Q: What does DFT-HSE06 give for Ge-substituted Hf0.75Zr0.25O2 (monoclinic, P21/c) with a Ge cation fraction of 6.25% (stress-free, one quasi-random Hf23Zr7Ge2O64 cell) (remark: not checked against measurements)?
A: The calculated energy band gap (counting any defect levels) is 5.37 eV.

Task: estimate the DFT-PBEsol result for rock salt Zn0.67Mg0.33O with uncompensated vacancies on 4.17% of the O sites (stress-free, one quasi-random Zn32Mg16O46 cell) (remark: the same calculation in HSE06 missed its lab check).
Answer: calculated energy band gap (counting any defect levels) 0.88 eV